Calculated properties

KZnSb in Pnma | the Wannier-Mott model (on r2SCAN's masses and permittivity) | radius of the exciton by the Wannier-Mott model 49.7 Å | binding energy of the exciton by the Wannier-Mott model 0.012 eV
HfPb2 in P6222 | isotropic Eliashberg theory in PBEsol | superconducting temperature by isotropic Eliashberg theory 0.4 K
KBi(IO₃)₄ in Cc | r2SCAN+rVV10 | density 5.52 g/cm³ | energy above competing phases 1 meV/atom | cohesive energy 3.13 eV/atom
AlI₅ in P6₃/mcm | r2SCAN, from the optical spectrum | plasma energy of the free electrons 3.05 eV
CdCrSe₂ in I2₁2₁2₁ | HSE06 | calculated band gap 1.12 eV
Zr2CSe MAX phase in P63/mmc | phonons alone in r2SCAN, at 300 K | mean free path of electrons at 300 K in r2SCAN 20.3 nm
Ca₂AsI in R3̄m | r²SCAN | density-of-states mass of the electrons 1.12 mₑ | electron mass in the lightest direction 0.44 mₑ | electron mass in the heaviest direction 0.48 mₑ | electrons' distance to the next band at their edge 1.44 eV | density-of-states mass of the holes 2.48 mₑ | hole mass in the lightest direction 1.45 mₑ
CdZn in Pnma | r²SCAN | net magnetic moment 0.00 μB per atom
palladium diarsenide (PdAs₂) in Pa3̄ | r²SCAN | width of the hyperbolic range of photon energy 0.00 eV | chroma C* 1 | lightness L* 81 | redness a* -1 | yellowness b* 1 | least plasma energy over polarisations 2.04 eV
TbBiNb₂O₈ in P2 | r²SCAN | hydrostatic piezoelectric coefficient 2.6 pC/N | least principal strain coefficient in a field along the polar axis -3.5 pC/N | largest piezoelectric shear coefficient 10.7 pC/N | largest coupling of a shear thickness vibration 1.9 %
Cs₃InSe₃ in P6₃/m | r²SCAN | volume 48.9 Å³ per atom
Rb₂LiPO₄ in F4̄3m | HSE06 | calculated least direct gap 5.90 eV
cesium lanthanum double tungstate (CsLaW₂O₈) in P4/nnc | r²SCAN | density 6.11 g/cm³ | energy above competing phases 9 meV/atom | cohesive energy 6.36 eV/atom
PbTe₂F₁₀ in P4̄m2 | r2SCAN+rVV10 | formation energy -2.34 eV per atom
LuZnF5 in Cm | HSE06 | calculated least direct gap 7.87 eV
CaAu2Si2 in I4/mmm | phonons alone in r2SCAN, at 300 K | mean free path of electrons at 300 K in r2SCAN 11.4 nm